With r2SCAN, we obtain for Al4Ru3Mn (I4/mmm, tetragonal) a product of resistivity and electron mean free path along the least favourable axis of 15.6 ×10⁻¹⁶ Ω m².
Calculations on Ca2Pd2Au15 (R-3m) with r2SCAN yield a product of resistivity and electron mean free path along the least favourable axis of 18.2 ×10⁻¹⁶ Ω m².
Calculations on La5CS4 (I4/m) with r2SCAN yield a product of resistivity and electron mean free path along the least favourable axis of 19.0 ×10⁻¹⁶ Ω m².
Calculations on Sn2In2SrBa (P63/mmc, hexagonal) with r2SCAN yield a product of resistivity and electron mean free path along the least favourable axis of 71.6 ×10⁻¹⁶ Ω m².
With r2SCAN, we obtain for Ga2Cu2MgLa (P-3m1, trigonal) a product of resistivity and electron mean free path along the least favourable axis of 18.3 ×10⁻¹⁶ Ω m².
Calculations on RuTa2Te4 (P-1, triclinic) with r2SCAN+rVV10 yield a product of resistivity and electron mean free path along the least favourable axis of 65.1 ×10⁻¹⁶ Ω m².
Calculations on In3Ni2Ba2 (C2/m, monoclinic) with r2SCAN yield a product of resistivity and electron mean free path along the least favourable axis of 30.1 ×10⁻¹⁶ Ω m².
With r2SCAN, we obtain for Ir4La2GeP3 (P-4m2, tetragonal) a product of resistivity and electron mean free path along the least favourable axis of 37.7 ×10⁻¹⁶ Ω m².
Calculations on Rh9V2Ti (P4/mmm, tetragonal) with r2SCAN yield a product of resistivity and electron mean free path along the least favourable axis of 11.2 ×10⁻¹⁶ Ω m².
With r2SCAN, we obtain for Al3Pt2Rh (P4/mmm, tetragonal) a product of resistivity and electron mean free path along the least favourable axis of 11.5 ×10⁻¹⁶ Ω m².
Calculations on IrNi12Ge3 (P4/mmm, tetragonal) with r2SCAN yield a product of resistivity and electron mean free path along the least favourable axis of 24.9 ×10⁻¹⁶ Ω m² and a spin polarization of the current of 27 %.
With r2SCAN, we obtain for AlZrSc6 (Cmmm, orthorhombic) a product of resistivity and electron mean free path along the least favourable axis of 47.3 ×10⁻¹⁶ Ω m².